Simulation summary

AuBO2 (space group C2/c, #15) / HSE06+D3 / average Au-site bond length (2 nearest neighbors) 2.071 angstrom
AuAlSe2O8 (space group C2/m, #12) / r2SCAN meta-GGA / average Au-site bond length (2 nearest neighbors) 2.033 angstrom
CsRbAuSb (space group P2_1/m, #11) / r2SCAN meta-GGA / average Au-site bond length (2 nearest neighbors) 2.655 angstrom